r²SCAN+rVV10 run on (0001) face of beta-Si3N4 carrying 6.0 NH2 sites and 6.0 NH sites per nm², band of the Si-N stretch of NH2 bonded to Si (mixed with the motion of the slab's own bonds; one mode per cell) at the reacting site before the step N-H* + Si(nPr)Cl3 → N-Si(nPr)Cl2* + HCl, supercell cross-section 1.5 nm² (remark: not checked against measurements) finished: integrated IR absorption intensity per cell, polarised along the surface normal = 22 km/mol
PBEsol run on (111) face of silicon with one hydrogen atom chemisorbed on each outermost atom, band of the antisymmetric deformation of CH3 bonded to N (the higher in wavenumber of 2 such; 3 modes per cell) at the reacting site after the step Si-H* + Hf(NEtMe)4 → Si-Hf(NEtMe)3* + HNEtMe, supercell cross-section 1.2 nm² (remark: not checked against measurements; the product may have lower forms) finished: integrated IR absorption intensity per cell, polarised along the surface normal = 20 km/mol
rev-vdW-DF2 run on hydroxylated (010) surface of β-Ga2O3 with terminal and bridging OH densities of 5.8 and 5.8 nm⁻² respectively, band of the O-H stretch of OH bonded to Ga (4 modes per cell), supercell cross-section 1.4 nm² (remark: not checked against measurements) finished: integrated IR absorption intensity per cell, polarised along the surface normal = 57 km/mol
PBEsol run on a-SiO2 with 4.1 surface OH sites per nm², band of the umbrella of CH3 bonded to N (mixed with the antisymmetric deformation of CH3 bonded to N; 4 modes per cell) at the reacting site before the step O-H* + O-Hf(C5H5)(NMe2)2* → (O)2Hf(C5H5)(NMe2)* + HNMe2 (earlier: HfCp(NMe2)3 binds at O-H and loses NMe2 as HNMe2), supercell cross-section 1.5 nm² (remark: not checked against measurements; one small patch, and a learned potential made the glass; rough, from few k-points) finished: IIR per cell (in-plane, x + y) = 27 km/mol
PBEsol run on hydroxylated α-Al2O3(0001), with 15.3 bridging OH per nm², band of the Mo-F stretch of F bonded to Mo (mixed with the bend of OH bonded to two Al; the higher in wavenumber of 2 such; one mode per cell) at the reacting site before the step O-H* + O-MoF5* → (O)2MoF4* + HF (earlier: MoF6 binds at O-H and loses F as HF), 1.4 nm² cell (remark: not checked against measurements; rough, from few k-points) finished: IIR per cell (in-plane, x + y) = 67 km/mol
rev-vdW-DF2 run on hydroxylated monoclinic HfO2(-111), with 2.3 terminal OH and 2.3 bridging OH per nm², band of the symmetric C-H stretch of CH3 bonded to Si (3 modes per cell) at the reacting site after the step O-H* + SiMe3Cl → O-SiMe3* + HCl, 1.3 nm² cell (remark: not checked against measurements; the product may have lower forms) finished: integrated IR absorption intensity per cell, polarised along the surface normal = 2.1 km/mol
PBEsol run on diamond(100)-(2×1), with one H on each dimer atom, band of the bend of CH bonded to three C (the higher in wavenumber of 2 such; 24 modes per cell), supercell cross-section 1.0 nm² (remark: not checked against measurements) finished: integrated IR absorption intensity per cell, polarised along the surface normal = 0.0 km/mol
r²SCAN+rVV10 run on Ge(110) covered with hydrogen except at the reacting site, band of the Ge-H stretch of GeH bonded to three Ge (2 modes per cell) at the reacting site after the step AsH3(g) → AsH2* + H* (at two bonded surface atoms (bare Ge and bare Ge)), supercell cross-section 1.4 nm² (remark: not checked against measurements; this method's intensities are noisy on Si and Ge, and weak ones by twofold or more; the product may have lower forms) finished: integrated IR absorption intensity per cell, polarised along the surface normal = 25 km/mol
r²SCAN+rVV10 run on Co(0001), with a full layer of H in fcc hollows, band of the in-plane vibration of H bonded to three Co (the 2nd highest in wavenumber of 4 such; 19 modes per cell), supercell cross-section 0.8 nm² (remark: not checked against measurements) finished: integrated IR absorption intensity per cell, polarised along the surface normal = 1.0 km/mol
rev-vdW-DF2 run on bare AlN(10-10), band of the skeletal bend at Al bonded to four N (mixed with the antisymmetric Al-N stretch of N bonded to three Al and Si; skeletal bend at Si bonded to three C and N; the lower in wavenumber of 2 such; one mode per cell) at the reacting site after the step SiMe3(NMe2) → SiMe3* + NMe2*, supercell cross-section 0.9 nm² (remark: not checked against measurements; the product may have lower forms) finished: integrated IR absorption intensity per cell, polarised along the surface normal = 1.4 km/mol